Simulation summary

Task: estimate the HSE06 ΔSCF on r²SCAN geometries result for a nitrogen vacancy adjacent to an interstitial hydrogen atom in h-BN (at the measured lattice, charge 0, atom: B with 1 H at 1.18 Å and 2 N at 1.43 Å, 1.2 Å from the defect) (remark: such values missed their lab check, which had only other elements).
Answer: core-level B 1s binding-energy shift (relative to the perfect crystal) -0.66 eV

Task: estimate the r²SCAN ΔSCF result for a boron substitutional on aluminum adjacent to a calcium substitutional on aluminum in w-AlN (charge -1, atom: B with 3 N at 1.45 to 1.57 Å, part of the defect) (remark: such values missed their lab check, which had only other elements).
Answer: core-level B 1s binding-energy shift (relative to B on Al's site at charge 0) -0.82 eV, initial-state part of the B 1s shift (relative to B on Al's site at charge 0) -0.95 eV and final-state (screening) part of the B 1s shift (relative to B on Al's site at charge 0) 0.13 eV

Q: What does r²SCAN ΔSCF on r²SCAN+rVV10 geometries give for a B atom (bonded to 3 F, and to N of the surface) of intact adsorbed BF3 on TiN(111), with a full layer of NH in the places of the next N (coverage 1.08 per nm²) (remark: not checked against measurements; an idealized termination)?
A: The core-level B 1s binding-energy shift (relative to B bonded to 3 F in gaseous BF3, after adding the adsorbate-free surface's work function) is -7.19 eV, the initial-state part of the B 1s shift (relative to B bonded to 3 F in gaseous BF3, after adding the adsorbate-free surface's work function) is -3.61 eV and the final-state (screening) part of the B 1s shift (relative to B bonded to 3 F in gaseous BF3, after adding the adsorbate-free surface's work function) is -3.58 eV.

Q: What does r²SCAN ΔSCF on r²SCAN+rVV10 geometries give for a B atom (bonded to 3 H, and to O of the surface) of intact adsorbed BH3 on SiO2(0001) (α-quartz, 9.7 geminal silanols/nm²) (at a coverage of 0.70/nm²) (remark: not checked against measurements)?
A: The core-level B 1s binding-energy shift (relative to B bonded to 3 H in gaseous BH3) is -3.17 eV, the initial-state part of the B 1s shift (relative to B bonded to 3 H in gaseous BH3) is -1.07 eV and the final-state (screening) part of the B 1s shift (relative to B bonded to 3 H in gaseous BH3) is -2.10 eV.